## Sr2PtO4 (Cmmm), on the lattice of Ca2PtO4
HSE results
calculated electronic band gap: 2.5 eV

## RuPt7 (Fm-3m)
HSE results
calculated electronic band gap: 0.0 eV

## Ba2CaAl (P4/mmm)
HSE results
calculated electronic band gap: 0.0 eV

## monoclinic cesium rubidium selenide (Cs3Rb5Se4) (#6)
r²SCAN results
calculated electronic band gap: 2.2 eV

## tetragonal Mo-Ir-Rh compound Mo2IrRh (#123), +2.4% equibiaxial strain in (001), other strain components zero
PBEsol+SOC results
calculated electronic band gap: 0.0 eV

## Na2Pd3O4 (Immm)
BLYP results
calculated electronic band gap: 0.2 eV

## tetragonal Mn2DyGeSi (#107), in the unit cell of LaMn2GeSi
GGA-PBEsol results
calculated electronic band gap: 0.0 eV

## rhombohedral Pb5Se4Te (#160)
r2SCANh+SOC results
calculated electronic band gap: 1.1 eV